Calculated properties

At the r²SCAN+rVV10 level, amorphous Si51Al49 oxynitride with 31% N (remark: a learned potential made the glass; this method failed its lab check; its conductivities tend to be low) shows an Allen–Feldman κ at 100 K of 0.485 W/m-K, an Allen–Feldman κ at 150 K of 0.757 W/m-K, an Allen–Feldman κ at 200 K of 0.963 W/m-K, an Allen–Feldman κ at 250 K of 1.12 W/m-K, an Allen–Feldman κ at 400 K of 1.38 W/m-K and an Allen–Feldman κ at 500 K of 1.47 W/m-K.

According to r²SCAN+rVV10, amorphous Zr51Ti39Hf10 oxide (remark: a learned potential made the glass; this method failed its lab check; its conductivities tend to be low) has an Allen–Feldman κ at 600 K of 1.22 W/m-K.

At the r²SCAN+rVV10 level, amorphous Ta–Al–La–Si–O (17.8 at.% Ta, 8.1 at.% Al, 4.2 at.% La, 2.3 at.% Si and 67.6 at.% O) (remark: a learned potential made the glass; this method failed its lab check; its conductivities tend to be low) shows an Allen–Feldman κ at 100 K of 0.357 W/m-K, an Allen–Feldman κ at 150 K of 0.486 W/m-K, an Allen–Feldman κ at 200 K of 0.579 W/m-K, an Allen–Feldman κ at 250 K of 0.649 W/m-K, an Allen–Feldman κ at 400 K of 0.769 W/m-K and an Allen–Feldman κ at 500 K of 0.809 W/m-K.

According to r²SCAN+rVV10, amorphous GeAsSbTe (atomic ratio Ge:As:Sb:Te = 7:25:6:62) (remark: a learned potential made the glass; this method failed its lab check; its conductivities tend to be low) has an Allen–Feldman κ at 100 K of 0.128 W/m-K, an Allen–Feldman κ at 150 K of 0.132 W/m-K, an Allen–Feldman κ at 200 K of 0.134 W/m-K, an Allen–Feldman κ at 250 K of 0.135 W/m-K, an Allen–Feldman κ at 400 K of 0.136 W/m-K and an Allen–Feldman κ at 500 K of 0.136 W/m-K.